Calculations on N2H4* → 2 NH2* on F-precovered Mo(110) (7.1 F/nm²) (periodic surface cell of 1.12 square nanometres) with harmonic transition-state theory on r2SCAN+rVV10//rev-vdW-DF2 (remark: the same calculation in rev-vdW-DF2 missed its lab check on clean surfaces' barriers; the layer rearranges into a higher form than its reference, and a lower one may exist; any barrier to entering the layer is left out) yield a common logarithm of the reaction probability per surface collision from the gas phase at 300 °C, layer blocking not included of 0.0. With r²SCAN, we obtain for S on the Ti site at the (101) twin boundary in C54 TiSi2 (substituting on the most open Ti site, one solute atom per 0.80 nm², with a the shortest axis and c the longest) (remark: not checked against measurements) an impurity segregation energy with respect to a substitutional lattice site in bulk TiSi2 (negative if bound) of -0.40 eV. With HSE, we obtain for an O vacancy near the interface of amorphous SiO2 on amorphous InGaZnO4 (0.3 Å into the amorphous SiO2 from interface 1, at a site bonded to 1 In + 1 Si + 1 Zn) (remark: one site in one model; one charge is only metastable; a nearby site is lower; a lower state of another sort isn't counted; not converged with the cell's size; this method missed its lab check) an E(+2/0) − E_V, with E_V of amorphous SiO2 of 3.09 eV and a depth of the (+2/0) defect level below the conduction band edge of amorphous SiO2 of 4.38 eV. With HSE06 on r2SCAN geometries, we obtain for an In atom (neighbours O at 2.06, 2.11, 2.13, 2.20, 2.26 and 2.39 Å; nearest metal In at 3.07 Å; 5.12 Å from the defect) at an O vacancy (charge +1; the missing O was bonded to 1 In, 1 Ga and 2 Zn; nearest metals Ga at 1.8 Å, Zn at 2.1 Å, Zn at 2.5 Å, In at 2.6 Å and Ga at 3.5 Å) in a-InGaZnO4 (cooling rate 3 K/ps) (remark: not checked against measurements; a learned potential made the glass; it may ionize in a larger cell; this method's Ga and In couplings were 30 to 70% too small in two measured radicals; the isotropic part lacks core polarization; this form is never the stable one in HSE06) an isotropic ¹¹⁵In HFCC of 84.0 MHz, a smallest-magnitude principal value of the ¹¹⁵In hyperfine tensor of 82.0 MHz, a principal value of A(¹¹⁵In) with the second-largest magnitude of 82.0 MHz and a ¹¹⁵In hyperfine coupling tensor principal component (largest in magnitude) of 88.0 MHz. Calculations on As substituting for Si at the Σ5 (001) twist grain boundary in diamond-cubic Si (substituting for Si 1.1 Å from the boundary plane, charge 0, one solute atom per 1.48 nm²) with r²SCAN (remark: not checked against measurements; a carrier is delocalized, so it depends on the cell's size) yield a segregation energy relative to a substitutional site in bulk Si (negative = favorable segregation) of -0.27 eV. Calculations on an In atom (neighbours O at 2.06, 2.09, 2.16, 2.22 and 2.28 Å; nearest metal Zn at 3.01 Å; 4.7 Å from the defect) at an O vacancy (charge +1; the missing O was bonded to 2 Ga and 1 Zn; nearest metals Ga at 1.9 Å, Zn at 2.0 Å, Ga at 2.2 Å, Ga at 3.7 Å and Zn at 3.9 Å) in amorphous In-Ga-Zn oxide (In:Ga:Zn = 1:3:2) with r²SCAN (remark: a learned potential made the glass; this form is never the stable one in HSE06) yield a local s spin magnetization inside the PAW sphere of 0.001 electrons, a p spin population ρ_p inside the atom's PAW sphere of 0.001 electrons and a net spin of d character in the atom's projector augmented-wave sphere of 0.001 electrons. With rev-vdW-DF2, we obtain for the band of the bend of OH bonded to Si (mixed with the Si-O stretch of OH bonded to Si; motion of the slab's own bonds; one mode per cell) at the reacting site after the step O-H* + Si2Cl6 → O-Si(SiCl3)Cl2* + HCl (SiCl3 = trichlorosilyl) on amorphous SiO2 with a surface OH density of 4.1 nm⁻² (slab model with a cell area of 1.5 nm²) (remark: such values missed their lab check in r2SCAN+rVV10; one small patch, and a learned potential made the glass; the product may have lower forms) a harmonic frequency of 882 cm⁻¹. With ωB97M-V//ωB97X-D3(BJ), we obtain for gaseous MoCl2Br3 (name: tribromodichloromolybdenum) an E(anion//anion) − E(anion//neutral) of -0.67 eV. With LAK on r2SCAN geometries, we obtain for a Zn atom (neighbours O at 1.94, 1.97, 1.99 and 2.02 Å; nearest metal Ga at 2.86 Å; 2.21 Å from the defect) at interstitial H (charge +1; as a hydroxyl; nearest metals Zn at 2.2 Å, Zn at 2.4 Å, Zn at 2.4 Å, Ga at 2.6 Å and Zn at 2.8 Å) in amorphous In-Ga-Zn-O (In:Ga:Zn = 1:3:6) (remark: such values missed their lab check; a learned potential made the glass; includes a lasting rearrangement of the glass) a ⁶⁷Zn quadrupolar coupling constant C_Q of 16.3 MHz and an EFG tensor asymmetry of 0.73. Calculations on the Ti vacancy in rutile (titanium(IV) oxide) (charge 0, spin 1, about C1 symmetry, nucleus: O with 1 O at 1.21 Å, part of the defect and with the most spin) with HSE (remark: the state is in doubt) yield a smallest-magnitude principal value of the ¹⁷O hyperfine tensor of 56.2 MHz, an intermediate-magnitude principal value of the ¹⁷O hyperfine tensor of -92.1 MHz, a ¹⁷O A-tensor eigenvalue of largest magnitude of -95.4 MHz and a core spin-polarisation contribution to A_iso(¹⁷O) of 81.3 MHz. Calculations on an In atom (with a share of the trapped electrons; neighbours O at 2.09, 2.21, 2.23, 2.35 and 2.44 Å; nearest metal In at 2.84 Å; 2.16 Å from the defect) at an O vacancy (charge 0; the missing O was bonded to 2 In and 2 Zn; nearest metals In at 1.7 Å, In at 2.2 Å, Zn at 2.2 Å, Zn at 2.6 Å and In at 3.4 Å) in amorphous In-Ga-Zn-O (In:Ga:Zn = 4:2:3) with r²SCAN (remark: a learned potential made the glass) yield a change in s-orbital occupation in the atomic sphere relative to the same atom in the defect-free structure of 0.08. With r2SCAN+rVV10//rev-vdW-DF2, we obtain for Rh(CO)2 adsorbed on Si-terminated MnP-type RhSi(011) (axes b < a < c) (remark: the same calculation in rev-vdW-DF2 missed its lab check) an energy of formation from Rh(s), CH4(g), H2O(g) and H2(g) of 2.63 eV.